BaSrTa2O6 (Fm-3m, #225); r2SCAN meta-GGA; D_calc 8.46 g/cm^3; energy relative to competing phases 61 meV atom⁻¹; energy of cohesion 6.81 eV per atom; DOS at the Fermi level 0.23 per eV per atom
B2S2O9 (C2, #5); HSE06 hybrid DFT; calculated electronic band gap 9.1 eV
SrRu4Sb12 (Im-3); r2SCAN meta-GGA; mean E_vac for a set of vacancies 1.98 eV
SrWO4 (P21/c, #14), (11-2)-oriented surface; r2SCAN+rVV10; surface formation energy 0.7 J/m²
TiCoB3 (Cmcm, #63), (010)-oriented surface, no spin; r2SCAN meta-GGA; E_vac − EF 5.0 eV
Zr4CoCu (P4/mcc, #124), (110)-oriented surface; r2SCAN meta-GGA; surface formation energy 1.7 J/m²
CaAg2Zn3 (P6/mmm), neutral Ca vacancy, Ca-rich; r2SCAN meta-GGA; E_form 2.5 eV
BaSn3S4 (P21/m); HSE06+D3; calculated minimum direct energy gap 1.08 eV; calculated band gap in the presence of spin-orbit coupling 1.04 eV; D_calc 5.28 g/cm^3; energy relative to competing phases 44 meV atom⁻¹